First-principles data

Q: What does HSE06+D3 give for a freestanding sheet of rhombohedral gallium(II) telluride (R-3m) (2 layers)?
A: The ionization potential (IP) is 5.30 eV.
When GaTe (C2/m) is measured, the ionisation energy is 4.95 eV.